r2SCAN ΔSCF on r2SCAN+rVV10 geometries predicts that a surface Ru atom (bonded to 6 Al and 4 Ru, and to C and Al of the adsorbate; 0.2 Å above the adsorbate-free surface's top heavy atom) beside intact adsorbed AlMe2Cl on pristine RuAl(110) (surface coverage 1.00 nm⁻²) (remark: its lab check passed, but had no case like this; at best metastable, as a reacted form is lower) has a core-level Ru 3d5/2 binding-energy shift (relative to the substrate's own line) of 0.26 eV, an initial-state part of the Ru 3d5/2 shift (relative to the substrate's own line) of 0.28 eV and a final-state (screening) part of the Ru 3d5/2 shift (relative to the substrate's own line) of -0.02 eV.
RPBE ΔSCF on r2SCAN+rVV10 geometries gives a Ru atom (in O3Ru; bonded to 3 O, and to Ir of the surface) of reacted RuO4 (split into O3Ru (on Ir) and O (on Ir)) on bare Ir(111) slab (surface coverage 0.98 nm⁻²) (remark: not checked against measurements; other products may be lower; less sure for a transition metal in a compound) a core-level Ru 3d5/2 binding-energy shift (relative to Ru bonded to 4 O in gaseous RuO4, after adding the adsorbate-free surface's work function) of -7.80 eV.